1. Heusler MnIr2Al: vdW-DF2 average DOS within approximately ±0.2 eV of the Fermi level 0.680 states/eV per atom, average Fermi velocity 2.415 10⁵ m/s, DOS spin polarization near EF 94.64 %, maximum spin magnetic moment on a single atom 3.372 μB
2. Ga3NPSb (P3m1), external pressure of 8 GPa: r²SCAN (remark: doubtful) average DOS within approximately ±0.2 eV of the Fermi level 0.178 states/eV per atom